{"compound": "transition state of the gas-phase ligand exchange NbH3Cp2 + SiH3N(CH3)2 → NbH2(N(CH3)2)Cp2 + SiH4", "system": "S = 0 pathway", "method": "ωB97X-D3(BJ)", "forming Si–H bond length [Å]": 1.53, "Mayer bond order of the forming Si-H bond": 0.71}